First-principles data

* Fm-3m CoSi2(111) on P-3m1 Ni2In3(0001): r2SCAN+rVV10 W_sep 2.05 J m-2, minimum interfacial distance 2.45 Å, CPD 0.85 eV
* cubic YPt3(110)/cubic Sc2O3(110) interface: r2SCAN+rVV10 minimum interfacial distance 2.08 Å, dipole potential step across the interface 1.81 eV
* orthorhombic Ga(001)/cubic SrO(100) interface: r2SCAN+rVV10 (remark: this method failed a lab check: work of separation) W_sep 1.00 J m-2
* orthorhombic Bi2MoO6(100)/cubic ZnS(100) interface: r2SCAN+rVV10 W_sep 1.07 J m-2, minimum interfacial distance 1.95 Å, dipole potential step across the interface -1.32 eV